We ran dielectric-dependent range-separated hybrid r2SCAN on vanadium on Mo's site beside O on S's site in free-standing monolayer 2H-MoS2 and found that its preferred charge state when the Fermi level lies at the middle of the band gap is -1 e, its highest accessible stable charge state q is 1 e and its q_min (stable charge states) is -1 e.

When Ti_Sn in rutile tin(IV) oxide (P42/mnm) (charge +1, spin 1/2, about C2v symmetry, nucleus: Sn with 6 O at 2.05 to 2.10 Å, 4.76 Å from the atom with the most spin) is calculated with HSE06, the N↑ − N↓ in the atom's Voronoi cell is 0.000 electrons.

We ran r2SCAN on r2SCAN+rVV10 geometries on an O atom (in Cl2HHfO; bonded to H and Hf; accepting an H bond from O) of the adsorbed product of the step O-HfCl3* + H2O → O-HfCl2(OH)* + HCl (earlier: HfCl4 binds at O-H and loses Cl as HCl) on a-Ta2O5 (4.7 OH/nm²) (0.79 nm⁻² coverage) (remark: one small patch, and a learned potential made the glass; the surface is metastable, as it has a lower form; the product may have lower forms) and found that its ground-state Bader charge of O is -1.30 e, its O Bader charge (core-hole state, incl. hole charge) is -0.79 e and its extra electrons in the adsorbate's Bader volumes with the core hole relative to the ground state (overestimate of charge transfer) is 0.20.

When TiO2 with a rutile-type crystal structure ((110) film strained 25% of the way to the lattice of RuO2, space group Cmm2, the ideal rutile cell's axes a ≤ b) is calculated with PBEsol (remark: the same calculation in r2SCAN+rVV10 missed its lab check; functionals disagree on whether it's polar; the cell is polar, so this may be a frozen ferroelectric's response; its symmetry isn't settled; r2SCAN+rVV10 missed a lab check of how strain shifts anatase's soft mode; undoped rutile TiO2 comes out much too soft), the frequency of the soft mode polarized along a is 91 cm^-1, the b-axis soft-mode frequency is 91 cm^-1, the soft-mode frequency along the c axis is 89 cm^-1, the ratio of the soft-mode dielectric strength to the ionic permittivity along a is 0.61, the soft-mode share of the b-axis lattice permittivity is 0.61 and the ratio of the soft-mode dielectric strength to the ionic permittivity along c is 0.53.

When the reaction Al* + 3 F* + 2 Hacac(g) → Al vacancy + AlF(acac)2(g) + 2 HF(g) at a top Al atom (originally bonded to 2 O and 2 F) on non-crystalline Al2O3 with 7.2 F atoms per square nanometre (1.11 nm² slab cell) is calculated with r2SCAN+rVV10 (remark: this method missed its lab check on which materials etch; one patch of a glass that a learned potential made; the surface is metastable, as it has a lower form), the total reaction energy per atom removed is 2.21 eV.

We ran r2SCAN + T-matrix and Boltzmann transport on Fe_B in c-boron monoarsenide (+1 charge state, 1 × 10²⁰ defects per cm³, at 300 K within the relaxation time approximation, excluding scattering by free carriers) (remark: this method missed its lab check on dopants that give free carriers) and found that its phonon frequency at 50% cumulative lattice thermal conductivity is 3.6 THz and its cutoff phonon mean free path for 50% accumulation of κ_lat is 210 nm.

When Al vacancy in Pd2Al3 (P-3m1) (the 2d Al site) is calculated with r2SCAN, the relaxation volume in a 180-site supercell is -3.1 Å3 and the shortest vacancy–Pd distance is 2.62 Å.

When an O atom (neighbours Zn at 1.93 Å (which has 4 O), In at 2.11 Å (5 O), In at 2.14 Å (5 O); H at 2.25 Å; 2.25 Å from the defect) at interstitial H (charge 0; as H on metal; nearest metals Zn at 1.7 Å, In at 2.5 Å, In at 2.7 Å, Zn at 2.9 Å and In at 3.1 Å) in amorphous In-Ga-Zn-O (In:Ga:Zn = 4:1:1) is calculated with LAK on r2SCAN geometries (remark: a learned potential made the glass; the structure isn't a minimum in HSE06; this form is never the stable one in HSE06), the s-channel spin population in the atom's projector augmented-wave sphere is 0.007 electrons and the spin-up minus spin-down p occupancy of the atom's PAW sphere is 0.171 electrons.

We ran ωB97M-V//ωB97X-D3(BJ) on the gas-phase dissociative electron attachment e⁻ + Ir(EtCp) → Ir⁻ + EtCp (remark: not checked against measurements) and found that its thermodynamic energy threshold E_thr at 0 K is 1.51 eV.

When scandium-doped ZrO2, antipolar orthorhombic phase (Pbca), 6.25% of cation sites doped, 1.56% of oxygen sites vacant as compensation (in-plane cell vectors of the polar phase's (111) plane scaled by 0% biaxial strain, own orientation of lowest energy, one special quasi-random Zr30Sc2O63 cell) is calculated with r2SCAN+rVV10, the Sc effective coordination number is 6.3, the average first-shell bond length of Sc is 2.145 Å, the Zr effective coordination number is 6.8, the average first-shell bond length of Zr is 2.147 Å, the O effective coordination number is 3.4 and the average first-shell bond length of O is 2.145 Å.

When PdSn3 (Cmce) (r²SCAN geometry, b < c < a setting) is calculated with r2SCAN, the (ρ₀λ)_a, constant mean free path is 17.7 ×10⁻¹⁶ Ω m², the ρ₀λ product along b (constant mean free path approximation) is 18.1 ×10⁻¹⁶ Ω m², the (ρ₀λ)_c, constant mean free path is 20.2 ×10⁻¹⁶ Ω m² and the ρλ product (constant mean free path, from the direction-averaged conductivity) is 18.6 ×10⁻¹⁶ Ω m².

We ran HSE06 on monoclinic (P21/c) ZrO2 with Ga on 3.12% of the cation sites and Ta on 3.12% of the cation sites (stress-free, one quasi-random Zr30GaTaO64 cell) (remark: not checked against measurements) and found that its minimum pseudocubic lattice parameter is 5.137 Å, its bpc (apc ≤ bpc ≤ cpc) is 5.174 Å and its largest pseudocubic lattice parameter is 5.325 Å.

When an N atom (in C7H12HfN; bonded to 2 C and Hf; accepting an H bond from O) of the adsorbed product of the step O-Hf(C5H5)(NMe2)2* + H2 → O-HfH(C5H5)(NMe2)* + HNMe2 (earlier: HfCp(NMe2)3 binds at O-H and loses NMe2 as HNMe2) on silanol-terminated SiO2 (α-cristobalite, (101) face) with 4.9 single ≡Si–OH sites per nm² (0.61 nm⁻² coverage) is calculated with r2SCAN+rVV10 (remark: the product may have lower forms), the shortest N–C bond length is 1.45 Å, the d_max(N–C) is 1.46 Å, the N–Hf bond length is 2.06 Å, the H···A contact length of the accepted hydrogen bond (D = O) is 1.75 Å and the height h above the top non-H atom of the adsorbate-free slab is 1.8 Å.

When the dissociation of an isolated SiCl3(NSi2H6) molecule into SiCl2(NSi2H6) and Cl⁻ upon capture of a free electron is calculated with CCSD(T)//ωB97X-D3(BJ) (remark: not checked against measurements), the thermodynamic energy threshold E_thr at 0 K is 1.26 eV.

When an O atom (neighbours Ga at 1.86 Å (which has 4 O), Ga at 1.87 Å (4 O), Zn at 1.89 Å (4 O)) in amorphous In-Ga-Zn-O (In:Ga:Zn = 1:1:4) (pristine, quenched model 3) is calculated with LAK ΔSCF on r2SCAN geometries (remark: not checked against measurements; a learned potential made the glass), the O 1s binding energy relative to the average for oxygen in the defect-free film is 0.80 eV.

When an O atom (neighbours Ga at 1.81 Å (which has 3 O), Zn at 1.96 Å (4 O), In at 2.20 Å (5 O); 1.99 Å from the defect) at an O vacancy (charge +1; the missing O was bonded to 3 Ga; nearest metals Ga at 1.8 Å, Ga at 2.0 Å, Ga at 2.4 Å, Ga at 2.8 Å and Zn at 3.4 Å) in a-InGaZnO4 (cooling rate 3 K/ps) is calculated with r2SCAN (remark: a learned potential made the glass; this form is never the stable one in HSE06), the s-channel spin population in the atom's projector augmented-wave sphere is 0.004 electrons and the spin-up minus spin-down p occupancy of the atom's PAW sphere is 0.078 electrons.

When Ca-substituted polar orthorhombic ZrO2 with Ca on 3.12% of cation sites and 1.56% of the O sites vacant to compensate it ((111) film, -3% biaxial strain, Zr31CaO63 SQS cell, single domain, axis 1 = long axis, axis 3 ∥ P (fluorite reference)) is calculated with LDA (remark: not checked against measurements), the piezoelectric constant e33 is -3.49 C/m2, the piezoelectric constant e31 is -0.23 C/m2, the piezoelectric constant e32 is -2.62 C/m2, the piezoelectric constant e15 is 0.05 C/m2 and the piezoelectric constant e24 is 0.86 C/m2.

When Rh_i in c-elemental silicon (charge 0, spin 1/2, about C2v symmetry, nucleus: Si with 4 Si at 2.34 to 2.36 Å, 4.84 Å from the atom with the most spin, mean of 2 alike) is calculated with PBEsol on HSE06 geometries (remark: not a gapped ground state in this method; sensitive to the k-mesh; the isotropic part lacks core polarization), the ²⁹Si isotropic hf coupling (Axx + Ayy + Azz)/3 is 2.46 MHz and the ²⁹Si anisotropic hyperfine parameter b (with A∥ = a + 2b) is 0.13 MHz.

When Mo_i in monoclinic hafnium(IV) oxide (P21/c) (charge -1, spin 1/2, about C1 symmetry, nucleus: Hf with 7 O at 2.12 to 2.27 Å and 1 Mo at 2.53 Å, 2.53 Å from the atom with the most spin) is calculated with r2SCAN on HSE06 geometries (remark: hardly checked against measurements for such a metal; the isotropic part lacks core polarization), the isotropic component of the ¹⁷⁷Hf hyperfine tensor is 7.71 MHz and the ¹⁷⁷Hf anisotropic hyperfine parameter b (A∥ = a + 2b) is -0.62 MHz.

When the gas-phase protolysis CuCl + HN(CH3)2 → Cu(N(CH3)2) + HCl is calculated with collision-limit rate theory on r2SCAN-D4//ωB97X-D3(BJ) (remark: the same calculation in ωB97M-V missed its lab check on rates; no saddle was found, and the real rate may be far lower; the pair may be trapped as a complex), the log10 of the upper-bound bimolecular rate constant in cm³/(molecule·s) at 100 °C (high-pressure limit) is -27.6, the log10 of the upper-bound bimolecular rate constant in cm³/(molecule·s) at 200 °C (high-pressure limit) is -23.8, the log10 of the upper-bound bimolecular rate constant in cm³/(molecule·s) at 300 °C (high-pressure limit) is -21.2 and the log10 of the upper-bound bimolecular rate constant in cm³/(molecule·s) at 400 °C (high-pressure limit) is -19.4.

When an H atom (neighbours Zn at 1.65 Å (which has 3 O), In at 1.90 Å (4 O); nearest O at 2.49 and 2.53 Å) at interstitial H (charge -1; as H on metal; nearest metals Zn at 1.6 Å, In at 1.9 Å, In at 2.9 Å, Zn at 3.1 Å and In at 3.5 Å) in indium zinc oxide (amorphous, 5 In per 1 Zn) is calculated with LAK on r2SCAN geometries (remark: such values missed their lab check, which had only other elements; a learned potential made the glass; usually not the lowest form at this charge), the quadrupolar coupling C_Q(²H) is 0.052 MHz and the electric-field-gradient (EFG) asymmetry η is 0.71.

We ran optB88-vdW//r2SCAN+rVV10 on the reaction Ru(chd)(CO)3 → C9H7O3Ru* + H* (by C-H scission; Ru(chd)(CO)3 = tricarbonyl(1,3-cyclohexadiene)ruthenium) on clean Pt(111) (in-plane cell area 1.07 nm²) (remark: not checked against measurements; its electronic state is in doubt; other bonds change too) and found that its ΔEr for forming the adsorbed products from the non-interacting reactants, with the surface annealed is -2.71 eV.

When an In dangling bond (backed by two P and one O) near the interface of Al2O3 on In-terminated InP(001) (0.5 Å into the InP from interface 1, the upper cation-terminated (001) face of InP against Al2O3, total charge +1, reaction: In-H + H in a bond of the channel → bare In + H2) is calculated with HISS (remark: one path at one site in one model; the bonds that change differ from those named; an end point may not be fully relaxed; not checked against measurements), the EIS relative to isolated DB⁰ + H2(g) + h⁺ at the InP VBM is -2.07 eV, the transition-state energy relative to an isolated neutral dangling bond, gas-phase H2 and a hole at the valence-band maximum of InP is -0.46 eV and the FS energy vs. bare neutral DB, H2(g) and a hole at the InP VB edge is -1.76 eV.

When gaseous Si(CF3)Cl3⁺ (doublet, cation of: trichloro(trifluoromethyl)silane) is calculated with ωB97X-D3(BJ), the q_Hirshfeld(Si) is 0.45 e, the trifluoromethyl group charge (Hirshfeld) is 0.32 e, the q_Hirshfeld per Cl atom is 0.08 e, the spin population (Hirshfeld) of the silicon atom is 0.14, the trifluoromethyl ligand spin population (Hirshfeld analysis) is 0.69 and the unpaired spin population on each chlorine from Hirshfeld analysis is 0.06.